Calculated properties

Calculations on ordered PbSe₀.₅S₀.₅ (space group R3̄m, no. 166) (temperature: 600, bands: hse06, carriers: holes, doping: 19) with strained cells' levels (r²SCAN, without spin-orbit coupling) yield a holes' deformation potential of 3.9 eV.
With r²SCAN's bands fitted to HSE06's (with spin-orbit coupling), we obtain for Te₂Se (space group C2, no. 5) (temperature: 900, bands: hse06, carriers: electrons, doping: 19) a band gap of the bands used, in HSE06 with spin-orbit coupling of 0.69 eV.
With r²SCAN+rVV10, we obtain for BaPrAuS₃ (space group Cmcm, no. 63) (remark: 4f levels left out) a calculated Kane energy of the transition across the least direct gap of 0.77 eV.
With Boltzmann equation in the hybrid HSE06, we obtain for ordered Sn₀.₂Si₀.₈ (space group R3̄m, no. 166) (temperature: 300) a mean lattice thermal conductivity at 300 K by the Boltzmann equation in HSE06 of 40.85 W/(m K), a lattice thermal conductivity in HSE06 at 300 K in the worst direction of 19.03 W/(m K), a ratio of the lattice thermal conductivity in HSE06 at 300 K in the best direction to that in the worst of 2.7, a mean width of the phonons, as a share of their frequency, in HSE06 at 300 K of 0.3 % and a share of the lattice thermal conductivity that is tunnelling between modes at 300 K by the Boltzmann equation in HSE06 of 0.44 %.
With r²SCAN+rVV10, we obtain for SrGe₅(P₂Se₆)₃ (space group Pc, no. 7) a volume of 25.6 Å³ per atom.
Calculations on ScCuAu (space group Cmcm, no. 63) with r²SCAN yield a resistivity at 300 K of a square wire 8 nm wide in r2SCAN of 19.9 μΩ cm.
Calculations on Sc₂TiN₃ (space group P3̄m1, no. 164) (spin-orbit: if heavy) with r²SCAN yield a logarithmic mean energy of the phonons that couple of 39.9 meV, a London penetration depth without defects in r2SCAN, with any correction for spin-orbit coupling of 53 nm, a coherence length without defects in r2SCAN, with any correction for spin-orbit coupling of 1658 nm and a product of λ and the phonons' mean square energy in r2SCAN, with any correction for spin-orbit coupling of 821 meV².
Calculations on the (130) surface plane of Li₃Mn₃Sn₂ (space group Cmmm, no. 65) with r²SCAN yield a surface energy of 0.87 J/m².